Computed values

At the PBE0-D3(BJ)//ωB97X-D3(BJ) level, dissociative electron ionisation of an isolated SF2Cl molecule giving neutral SFCl, F⁺ and 2 outgoing electrons (remark: not checked against measurements) shows a thermochemical threshold energy at 0 K of 19.68 eV.
At the PBE0-D3(BJ)//ωB97X-D3(BJ) level, gas-phase OH⁺ formation via e⁻ + As(OH)3 → As(OH)2 + OH⁺ + 2e⁻ (remark: not checked against measurements) shows a thermochemical threshold energy at 0 K of 16.73 eV.
According to CCSD(T)//ωB97X-D3(BJ), gas-phase dissociative attachment (e + La(SiH3)3 → SiH3⁻ + La(SiH3)2) (remark: not checked against measurements) has a thermochemical threshold energy at 0 K of 0.94 eV.
According to PBE0-D3(BJ)//ωB97X-D3(BJ), dissociative electron ionisation of an isolated RuCl2(CO)4 molecule giving neutral RuCl(CO)4, Cl⁺ and 2 outgoing electrons (remark: not checked against measurements) has a thermochemical threshold energy at 0 K of 16.01 eV.
At the r2SCAN-D4//ωB97X-D3(BJ) level, dissociative electron ionisation of an isolated CHFClBr molecule giving neutral CHFBr, Cl⁺ and 2 outgoing electrons shows a thermochemical threshold energy at 0 K of 16.33 eV.
According to ωB97M-V//ωB97X-D3(BJ), the gas-phase ion-pair formation e⁻ + [LiH]2 → LiH⁺ (as loosely held pieces) + LiH⁻ + e⁻ (remark: not checked against measurements) has a thermochemical threshold energy at 0 K of 9.53 eV.
According to B2GP-PLYP-D3(BJ)//ωB97X-D3(BJ), dissociative electron capture by gaseous IrI4 to give IrI3 + I⁻ (remark: not checked against measurements; a ground state's spin is unsure) has a thermochemical threshold energy at 0 K of -0.79 eV.
At the CCSD(T)//ωB97X-D3(BJ) level, dissociative electron ionisation of an isolated SnBrI molecule giving neutral SnBr, I⁺ and 2 outgoing electrons (remark: not checked against measurements) shows a thermochemical threshold energy at 0 K of 12.87 eV.
According to r2SCAN-D4//ωB97X-D3(BJ), the gas-phase ion-pair formation e⁻ + AlH2Ph → AlHPh⁺ + H⁻ + e⁻ (remark: not checked against measurements) has a thermochemical threshold energy at 0 K of 9.36 eV.
At the ωB97M-V//ωB97X-D3(BJ) level, the gas-phase ion-pair formation e⁻ + iPr-amd → (CH3)2CHNCNCH(CH3)2⁺ + CH3⁻ + e⁻ (parent molecule: the neutral radical of the N,N'-diisopropylacetamidinato ligand) (remark: not checked against measurements) shows a thermochemical threshold energy at 0 K of 9.36 eV.
According to B2GP-PLYP-D3(BJ)//ωB97X-D3(BJ), the gas-phase dissociative electron attachment e⁻ + In(NMe2)2 → In(NMe2)⁻ + NMe2 (remark: not checked against measurements) has a thermochemical threshold energy at 0 K of 0.49 eV.
According to r2SCAN-D4//ωB97X-D3(BJ), the gas-phase ion-pair formation e⁻ + SbH2Et → SbHEt⁺ + H⁻ + e⁻ (remark: not checked against measurements) has a thermochemical threshold energy at 0 K of 9.83 eV.